Calculated properties

crystal; system; functional; near-Fermi-level density of states (DOS, window half-width ≈ 0.4 eV) [states/eV per atom]
NiAs-type TiSe; sodium at the titanium position (Na_Ti), site fraction 1/18; DFT-PBEsol; 0.681